Mn₂HfSnO₆ in R3, substitutional In on the Mn site (6-fold site), substitution level 1/8
functional: DFT-PBEsol
substitutional energy: 1.21 eV

BeTe in R-3m, Bi substituting for Te, 1 in 26
functional: r2SCAN+D4+SOC
remark: doubtful: it includes the strain energy of another functional's geometry
substitutional energy: 2.08 eV